{"formula": "trigonal HfCuPS", "sg": "No. 156", "xc": "r2SCAN", "net magnetization [μB per atom]": 0.00}
{"formula": "tetragonal ZnBeTe2", "sg": "No. 122", "xc": "HSE06+D3", "net magnetization [μB per atom]": 0.00}
{"formula": "hexagonal In4Al2S9", "sg": "No. 185", "xc": "r2SCAN+rVV10", "net magnetization [μB per atom]": 0.00}
{"formula": "monoclinic ZnMn2TaON3", "sg": "No. 8", "xc": "HSE06", "net magnetization [μB per atom]": 0.00}
{"formula": "tetragonal Hf2ZrGeO8", "sg": "No. 121", "xc": "HSEsol", "net magnetization [μB per atom]": 0.00}
{"formula": "tetragonal Li2PdH2", "sg": "No. 139", "xc": "r2SCAN", "net magnetization [μB per atom]": 0.00}
{"formula": "monoclinic Ga2Si2O7", "sg": "No. 15", "xc": "r2SCAN", "net magnetization [μB per atom]": 0.00}
{"formula": "CuAlSi2P4", "sg": "I-42m", "xc": "HSE06+D3", "net magnetization [μB per atom]": 0.00}
{"formula": "orthorhombic Pb3O2Br2", "sg": "No. 62", "xc": "r2SCAN+rVV10", "net magnetization [μB per atom]": 0.00}
{"formula": "β-In2Se3", "sg": "R-3m", "xc": "r2SCAN+rVV10", "net magnetization [μB per atom]": 0.00}
{"formula": "Ba2Sn", "sg": "Fm-3m", "xc": "r2SCAN", "net magnetization [μB per atom]": 0.00}
{"formula": "Sr5Bi3O12", "sg": "P-1", "xc": "r2SCAN", "net magnetization [μB per atom]": 0.00}
{"formula": "trigonal Mg4Ti2Ta3N9", "sg": "No. 164", "xc": "r2SCAN", "net magnetization [μB per atom]": 0.00}
{"formula": "hexagonal LuGaO3", "sg": "No. 194", "xc": "r2SCAN", "net magnetization [μB per atom]": 0.00}
{"formula": "tetragonal Zn2SiTe4", "sg": "No. 82", "xc": "r2SCAN", "net magnetization [μB per atom]": 0.00}
{"formula": "PdSeS", "sg": "Cc", "xc": "r2SCAN+rVV10", "net magnetization [μB per atom]": 0.00}